Computed values

r2SCAN+rVV10 predicts that the reaction SiH3* + H* → SiH4(g) (recombinative desorption) at two neighbouring top atoms (Ga-SiH3 and Ga-H) on otherwise H-covered GaN(0001) (H on three top atoms in four, 1.05 nm² cell) (remark: the saddle covers only a later part of the step; the surface rearranged as it relaxed) has a d(Si–H) at the TS (bond formed) of 1.54 angstrom, a TS bond length of the Ga–Si bond that is cleaved of 3.14 angstrom, a TS bond length of the Ga–H bond that is cleaved of 2.16 angstrom and a lower bound on ν‡ (imaginary mode, absolute value) of 231 cm^-1.
r2SCAN predicts that Na diffusing by the vacancy mechanism in Ti2AlC [P63/mmc] (on the Al sublattice, in a pair with one Al vacancy) (remark: not checked against measurements; a structure wasn't relaxed in its final electronic state) has a solute–vacancy binding enthalpy at 0 K (positive when the pair is bound) of 0.10 eV.